## In_Hf at the 180° domain wall on (010) in polar orthorhombic Hf0.5Zr0.5O2 (space group Pca2_1), with the tetragonal pattern reversed and the polar layers in register, which is locally Pbca, cations ordered in planes that alternate along c, charge -1, defect at (0, 0, 0) of the non-polar parent's cell, one defect per 53 Å² of wall
r²SCAN+rVV10 results
distance from In to its nearest bonded neighbour at the lowest-energy domain-wall site: 2.09 Å
Bader charge of In at its most stable site at the domain wall: 2.03 e
distance from In to its nearest bonded neighbour in the preferred domain: 2.09 Å
In Bader charge in the more stable domain: 2.03 e

## In_Al at the 180° (10-10) domain wall in wurtzite AlN, the zigzag inversion boundary IDB*, charge 0, one defect per 185 Å² of wall
r²SCAN+rVV10 results
distance from In to its nearest bonded neighbour at the lowest-energy domain-wall site: 2.09 Å
Bader charge of In at its most stable site at the domain wall: 1.56 e
distance from In to its nearest bonded neighbour in the preferred domain: 2.09 Å
In Bader charge in the more stable domain: 1.56 e